First-principles data

rhombohedral SnTe2 (tin ditelluride) (#166) was studied in optB86b-vdW, where its theoretical density equals 6.60 g/cm3, its E_hull (compound itself excluded from the hull) equals 97 meV per atom and its electronic density of states at the Fermi level N(EF) equals 0.79 per eV per atom.